Simulation summary

With one-shot HSE06 on r²SCAN+rVV10 orbitals and geometries, we obtain for a free-standing (100) slab of polar orthorhombic (Pca21) ZrO2 with 6 cation layers (polar axis along c, 2 NH3 adsorbed on each surface per 26 Å² cell) (remark: not checked against measurements; sensitive to the arrangement of H) an ionisation energy change ΔIE from the bare film (bulk band-edge reference, two-face average) of -3.47 eV.
With one-shot HSE06 on r²SCAN+rVV10 orbitals and geometries, we obtain for a free-standing (-101) film of 8 cation layers cut from monoclinic (P21/c) Hf0.5Zr0.5O2 (Hf and Zr in alternate planes, with 1 × (O replaced by NH) on each face per 35 Å² cell) (remark: not checked against measurements; sensitive to the arrangement of H) an ionisation energy change ΔIE from the bare film (bulk band-edge reference, two-face average) of -0.36 eV.
Calculations on a free-standing HfO2 slab (parent phase: tetragonal P42/nmc, orientation: (101), cation layers: 5) (reference cell for hkl: 3.6 × 3.6 × 5.2 Å, adsorbate loading per face: 3 H2O per 45 Å²) with one-shot HSE06 on r²SCAN+rVV10 orbitals and geometries (remark: not checked against measurements; it may have no barrier to the lower form; sensitive to the arrangement of H; only metastable) yield an ionisation energy change ΔIE from the bare film (bulk band-edge reference, two-face average) of -1.25 eV.